K2CaSi4O10 (P-1) by r2SCAN+rVV10 -> net moment 0.00 μB/atom
Ca2Sr2Ba2KH5S4 (Ccce) by r²SCAN -> net moment 0.00 μB/atom
AlGaIn2Sb4 (I-4) by the study of doping limits (r2SCAN, against HSE06's band edges) -> p-type doping limit above the valence-band top -0.63 eV, n-type doping limit below the conduction-band bottom -0.39 eV
Sc2SbSe (P63/mmc) by r²SCAN -> elongation of the equilibrium shape 1.28, flatness of the equilibrium shape 1, share of the equilibrium shape on its main form of face 50 %, mean surface energy of the equilibrium shape 0.83 J/m², formation energy of a 5 nm particle -1.323 eV per atom, sphericity of the equilibrium shape 0.93
Mo3V2Li2S10 (Cmcm) by HSE06 -> calculated band gap 1.36 eV
IrRbO3 (P63/mmc) by r²SCAN -> density 7.06 g/cm³, energy above competing phases 23 meV/atom, cohesive energy 4.43 eV/atom
SbAsPCl13 (Cmc21) by G0W0 with spin-orbit coupling -> calculated band gap 4.51 eV
Ta3HfCu3O12 (3-2-12) surface (R-3) by r²SCAN -> surface energy 0.07 J/m2
SnInZnN3 (Cc) by HSE06 -> calculated band gap 1.06 eV
Ca5AlSiSb (Ima2), (210) surface by r²SCAN -> surface energy 0.71 J/m2
CaGeAs (P21/m) by r2SCAN+rVV10 -> volume 24.3 Å³/atom
PbCa3S4 (Cmmm) by r2SCAN+rVV10 -> density 3.97 g/cm³, energy above competing phases 21 meV/atom, cohesive energy 4.76 eV/atom
Be7Zn7AgTlS16 (Cm) by r2SCANh -> calculated band gap 1.76 eV
Be3CdHgSe5 (P21) by r2SCAN+rVV10 -> binding energy of a hydrogen-like donor 33.0 meV, orbital radius of a hydrogen-like donor 21.1 Å, static permittivity that screens a point charge 10.3
ZnFe2 (C2/m) by r²SCAN -> energy above competing phases 17 meV/atom, states at Fermi level 0.49 per eV per atom
V2F9 (Cc) by r2SCAN+U+rVV10 -> shear modulus 17 GPa, Young's modulus 41 GPa
Sn2Ga4Cu3Ni8Ge2 (R-3m) by r²SCAN -> bulk modulus 151 GPa
Co6WGe (Fm-3m) by r²SCAN -> largest atomic moment 1.30 μB, magnetisation 0.00 T, size of the spin polarisation at Fermi level 0.00 %, lead of parallel spins over the best other order -5 meV per magnetic atom
Pt2SmCa (Amm2) by r²SCAN -> bulk modulus 87 GPa
stannite Cu2CdSiTe4 (I-42m), (001) surface by r2SCAN+rVV10 (remark: may be polar) -> surface energy 1.00 J/m2
zinc monoselenide (P-3m1) by r2SCAN+rVV10 -> mean surface energy of the equilibrium shape 0.22 J/m², flatness of the equilibrium shape 1, elongation of the equilibrium shape 2.29, sphericity of the equilibrium shape 0.80, formation energy of a 5 nm particle -0.654 eV per atom; vs expt.: ZnSe (F-43m): surface energy = 0.6 J/m² ((110) face, fracture energy, fracture experiments)
MoZnCaO5 (C2/m) by r²SCAN -> energy of formation -2.33 eV/atom
Pt6Si (001) surface (P4/mmm) by r2SCAN+rVV10 -> work function 5.28 eV
Ru2V (Immm) by r²SCAN -> density 10.38 g/cm³, cohesive energy 5.77 eV/atom, states at Fermi level 1.203 per eV per atom